When Ag<sub>3</sub>Ni<sub>3</sub>In<sub>2</sub>Sb<sub>2</sub> (space group Pmm2, no. 25) is calculated with PBE, the computed band gap is 0.00 eV. When KAuMnS<sub>2</sub> (space group I-4m2, no. 119) is calculated with PW91 (remark: not the ground state), the CBM effective mass is 0.17 m₀. When Li<sub>2</sub>ScInO<sub>4</sub> (space group I-4m2, no. 119) is calculated with SevenNet-l3i5 (machine-learned potential) (remark: without LO-TO splitting), the ω<sub>max</sub>(Γ) is 536 cm⁻¹. We ran PBEsol on Cu<sub>2</sub>AuBi (space group F-43m, no. 216) and found that its D<sub>calc</sub> is 12.66 g cm⁻³, its average nearest-neighbor distance is 2.831 Å, its a-axis length is 6.539 Å and its avg. NN distance at the Bi site (8 neighbors) is 2.831 Å. When antifluorite Mg<sub>2</sub>Ge (space group Fm-3m, no. 225) is calculated with PBEsol, the a-axis length is 6.359 Å, the D<sub>calc</sub> is 3.131 g cm⁻³ and the average nearest-neighbor distance is 2.754 Å. Experimentally, it has a = 6.38 Å (antifluorite, 298 K) and a density of 3.08 g/cm³ (antifluorite). We ran PBE on CoZnO<sub>2</sub> (space group P3m1, no. 156) (spin-unpolarized) (remark: doubtful: it includes the strain energy of another functional's geometry) and found that its ΔE vs. the FM-initialized calculation is 728.2 meV per Co atom. We ran PBE on Nd<sub>5</sub>CoBi<sub>9</sub> (space group P4/n, no. 85) and found that its formation enthalpy is -0.48 eV per atom. We ran r2SCAN+rVV10 on GaAlNP (space group R3m, no. 160) and found that its D<sub>calc</sub> is 3.817 g cm⁻³, its average nearest-neighbor distance is 2.029 Å, its a-axis length is 3.508 Å, its lattice parameter c is 17.35 Å and its average first-shell bond length around the P site is 2.258 Å. When rock-salt NaBr (space group Fm-3m) (+2.4% biaxial strain in the (001) plane) is calculated with PBE, the computed band gap is 3.97 eV. Experiment gives unstrained NaBr (rock-salt, Fm-3m) a band gap of 7.5 eV (approximate). When a sheet of ordered GaSe<sub>0.5</sub>S<sub>0.5</sub> is calculated with r2SCAN, the softest optical mode frequency at q = 0 (negative if unstable) is 109.1 cm⁻¹. We ran r2SCAN on Zr<sub>3</sub>WMo<sub>2</sub>N<sub>6</sub> (space group P3m1, no. 156) (at a pressure of 20 GPa) and found that its mean atomic volume is 10.5 Å3/atom. When ordered In<sub>0.5</sub>Al<sub>0.5</sub>N (space group P3m1, no. 156) (+3.6% shear deformation between [1-100] and [0001]) is calculated with PBE, the average nearest-neighbor distance is 1.984 Å, the min. Al–1NN distance is 1.880 Å and the longest Al–X distance (X = first-shell neighbor) is 2.016 Å. We ran HSE06@PBE on cubic perovskite NaTaO<sub>3</sub> and found that its computed band gap is 4.04 eV. When NaTaO3 (orthorhombic, Pnma) is measured, the band gap is 4.1 eV (direct). When InH<sub>2</sub>F (space group P4/mmm, no. 123) (-1% (001) biaxial strain) is calculated with PET-MAD-S 1.6 (machine-learned potential), the strain energy is 1.473 meV per atom and the ⟨σ<sub>∥</sub>⟩ (tension positive) is -1.618 GPa. When InSbI<sub>6</sub> (space group R3, no. 146) is calculated with PET-MAD-S 1.6+D3(BJ) (machine-learned potential), the elastic constant C<sub>44</sub> is 6.63 GPa and the isotropic Poisson ratio (VRH) is 0.224. When ordered Ga<sub>0.5</sub>Al<sub>0.5</sub>N (space group P3m1, no. 156) (-3% (0001) biaxial strain) is calculated with PBEsol, the computed band gap is 2.71 eV. When 4H-SiC (+1.5% (0001) biaxial strain) is calculated with PET-OMat-S (machine-learned potential), the strain energy is 8.220 meV per atom and the ⟨σ<sub>∥</sub>⟩ (tension positive) is 8.098 GPa. When YAuO<sub>2</sub> (space group P6<sub>3</sub>/mmc, no. 194) (+3% (0001) biaxial strain) is calculated with PBE, the strain energy is 14.50 meV per atom and the ⟨σ<sub>∥</sub>⟩ (tension positive) is 4.600 GPa. We ran PBE on CuAu-ordered GaP<sub>0.5</sub>As<sub>0.5</sub> (+2% (100) biaxial strain) and found that its strain energy is 7.830 meV per atom and its ⟨σ<sub>∥</sub>⟩ (tension positive) is 2.914 GPa. We ran HSE06 on hexagonal WSi2 (space group P6422) and found that its computed minimum direct band gap is 1.137 eV. We ran B3LYP on O3-type NaCrS2 (space group R-3m) (-2% biaxial strain in the (0001) plane) and found that its computed band gap is 2.76 eV. When AlB<sub>2</sub>P<sub>3</sub> (space group P3m1, no. 156) is calculated with PBEsol (remark: doubtful: the gap is so narrow that the bands may be crossed or inverted), the computed minimum direct band gap is 1.385 eV. We ran r2SCAN on In2Ga3P5 (space group C2) and found that its computed minimum direct band gap is 1.822 eV. As measured, Ga0.6In0.4P (alloy, F-43m) has a band gap of 1.85 eV (approximate; 30-35 nm film made by In ion implantation of GaP(111) and annealing). We ran MACE-MPA-0 (machine-learned potential) on AgCu<sub>3</sub>Ni<sub>2</sub>Sn<sub>2</sub> (space group R3m, no. 160) and found that its softest optical mode frequency at q = 0 (negative if unstable) is 32.83 cm⁻¹. We ran r2SCAN on InGa<sub>2</sub>SbAs<sub>2</sub> (space group P3m1, no. 156) and found that its mean atomic volume is 26.7 Å3/atom. We ran rev-vdW-DF2 on ordered MoSe<sub>0.75</sub>Te<sub>1.25</sub> (space group P3m1, no. 156) and found that its a-axis length is 3.447 Å, its lattice parameter c is 27.35 Å, its D<sub>calc</sub> is 7.427 g cm⁻³, its average nearest-neighbor distance is 2.641 Å, its min. Se–1NN distance is 2.562 Å and its longest Se–X distance (X = first-shell neighbor) is 2.563 Å. When HfZrTi2O8 (space group I-4) (on the lattice of HfZrGe2O8) is calculated with PBE, the softest optical mode frequency at q = 0 (negative if unstable) is 122.9 cm⁻¹ and the direction-averaged optical dielectric constant is 5.859. When TiFeO4 (space group C222) (+0.75% uniaxial strain along [110]) is calculated with PET-OMat-S (machine-learned potential), the strain energy is 0.279 meV per atom and the stress along the uniaxial loading direction (positive for tension) is 1.008 GPa. We ran PBEsol on RuNbO<sub>4</sub> (space group Cmmm, no. 65) and found that its magnetic moment is 0.04 Bohr magnetons per atom. We ran PBE on fluorite-type PtSn<sub>2</sub> and found that its electronic DOS in a window of about ±0.2 eV centered on the Fermi energy is 0.354 states/eV per atom, its ⟨v<sub>F</sub>⟩ is 9.098 10⁵ m/s, its VRH shear modulus G is 24.41 GPa, its Hill Young's modulus E<sub>H</sub> is 67.27 GPa, its elastic constant C<sub>11</sub> is 132.2 GPa and its elastic constant C<sub>12</sub> is 71.54 GPa. When K<sub>4</sub>SnTe<sub>4</sub> (space group P-43m, no. 215) is calculated with PBEsol (remark: doubtful), the reciprocal of the direction-averaged inverse hole effective mass is 3.637 m₀. When a sheet of GaTe is calculated with PBEsol, the computed band gap is 1.53 eV.